DFT results

Task: estimate the r2SCAN+rVV10 with HSE06 band edges result for Pbcn AlTaO4(010) on P-4m2 HgCdTe2(001) [zincblende (100)].
Answer: valence offset (film less substrate) -1.99 eV and conduction offset (film less substrate) 2.56 eV

Q: What does a dielectric-dependent hybrid + SOC give for the junction between β-Ga2O3 and β-Al0.25In0.25Ga1.5O3, pseudomorphic on β-Al0.5Ga1.5O3(010)?
A: The electron barrier from the first layer into the second is -0.0284 eV, the calculated first layer's gap is 5.16 eV and the calculated second layer's gap is 5.06 eV.

Task: estimate the HSE06 + SOC result for the junction between InP and InGaAs (In fraction 0.5), pseudomorphic on InAs0.25P0.75(001).
Answer: electron barrier from the first layer into the second -0.316 eV, hole barrier from the first layer into the second -0.425 eV, calculated first layer's gap 1.30 eV and calculated second layer's gap 0.555 eV

Task: estimate the r2SCAN+rVV10 result for YZn (111) (Pm-3m)/SrS2 (001) (I4/mcm) (remark: this method failed a lab check: work of separation).
Answer: work of separation 2.75 J/m²

Task: estimate the r2SCAN+rVV10 result for P63/mmc Nd(0001) on P63mc ZnO(0001)B, fit 2 (remark: this method failed a lab check: work of separation).
Answer: work of separation 3.35 J/m²

Q: What does r2SCAN+rVV10 give for AgAlSe2 (101) (I-42d)/WSe2 (0001) (P63/mmc)?
A: The work of separation is 0.267 J/m², the shortest distance across is 3.02 Å and the interface dipole is 0.244 eV.

Task: estimate the r2SCAN+rVV10 result for Pt (001) on top of AlF3 (01−12) (remark: this method failed a lab check: a work of adhesion's change between two substrates).
Answer: work of separation 0.350 J/m², work of adhesion (at most twice the metal's surface energy) 0.352 J/m² and contact angle 149 degrees

Task: estimate the r2SCAN+rVV10 with HSE06 band edges result for a film of LiZnP (110) (F-43m) on SnO2 (100) (P42/mnm).
Answer: valence offset (film less substrate) 3.03 eV and conduction offset (film less substrate) 2.03 eV